Simulation summary

| Crystal | Space group | System | Functional | Remark | Result |
|---|---|---|---|---|---|
| AuAlGa | F-43m | - | LDA | - | lowest optical phonon at the zone centre (negative if imaginary) 168.7 cm⁻¹ |
| BiSbSeTe2 | - | two-dimensional (2D) nanosheet, +4.5% in-plane uniaxial strain perpendicular to the shortest lattice vector | PBEsol | - | mean electron effective mass 0.09 electron masses |
| PbAsO3 | Fm-3m | - | PBE | - | formation energy -0.9 eV per atom |
| Li2GeMoO6 | R-3 | pressurized to 6 GPa | HSE06@PBE | - | calculated smallest direct gap 4.404 eV |
| TiCrCl6 | - | two-dimensional (2D) nanosheet | PBE | - | largest spin moment on one atom 2.957 μB |
| HfSSe | - | two-dimensional (2D) nanosheet | PET-MAD-S 1.6 (machine-learned potential) | without LO-TO splitting | highest zone-center phonon frequency 303 cm⁻¹ |
| Al2PBi | R-3m | - | r2SCAN | - | lowest optical phonon at the zone centre (negative if imaginary) 87.52 cm⁻¹ |
| Ge2S2TeSe | - | sheet | PBE | - | density of states within about 0.2 eV of the Fermi level 0.323 states/eV per atom |